With r²SCAN, we obtain for AgScIr<sub>2</sub>O<sub>6</sub> [C2/m] (remark: the magnetic order is undecided) a magnetic moment per atom of 0.2 Bohr magnetons per atom.

Calculations on TeSe [P1] with r2SCAN+rVV10 yield a bulk elastic modulus of 23 GPa.

Calculations on Li6Ni2CuN3 [C2/m] with r²SCAN yield a modulus of rigidity of 46 GPa and a modulus of elasticity in tension of 117 GPa.

With r²SCAN, we obtain for GaTi2SiN5 [P-3m1] a ΔH<sub>f</sub> of -1.3 eV/atom.

Calculations on MgAl<sub>2</sub>Se<sub>4</sub> [R-3m] with HSE yield a calculated direct band gap of 2.09 eV and a calculated E<sub>g</sub>^SOC of 1.94 eV.

Calculations on IrCdIn [Pmmm] (start: HSE06) with G0W0@HSE06 with spin-orbit coupling yield a G0W0 class margin of 0.49 eV, an E<sub>inv</sub> (G0W0, negative for inverted bands) of -4.40 eV and a lasting inversion energy E<sub>inv</sub> at the G_0W_0 level of -0.49 eV.

With RPBE against the same mixture relaxed again, we obtain for Li2Ca9Ni2Pd5N4 [Pmm2] (compare: mixture) a RPBE reaction energy for formation from the competing phases of 44 meV atom⁻¹.

With r²SCAN, we obtain for W<sub>2</sub>O<sub>3</sub> (10-17) [R-3c] a specific surface energy of 2.1 J/m².